First-principles data

1. Rh (metallic rhodium) (P63/mmc): r²SCAN-L (remark: doubtful) mean Fermi velocity ⟨v_F⟩ 3.817 10⁵ m/s
2. intermetallic MgRh2In (Fm-3m): PBEsol (remark: doubtful) mean Fermi velocity ⟨v_F⟩ 6.880 10⁵ m/s
3. intermetallic ZnSn (C2/m): WC (remark: doubtful) mean Fermi velocity ⟨v_F⟩ 13.32 10⁵ m/s
4. L12 Pt3Ag (Pm-3m), uniaxially strained by -0.8% along [001]: WC mean Fermi velocity ⟨v_F⟩ 4.218 10⁵ m/s